Calculated properties

At the HISS level, a Si dangling bond back-bonded to three C atoms near the interface of SiO2 on the polar (0001) and (000-1) faces of 4H-SiC (0.8 Å into the 4H-SiC from interface 1, the Si face, (0001), of 4H-SiC against SiO2, total charge 0, reaction: Si• + H2S → Si-SH + H) (remark: one path at one site in one model; more than one step, with one saddle converged; not checked against measurements) shows an energy of the transition state relative to the neutral dangling bond alone and H2S in the gas of 2.47 eV.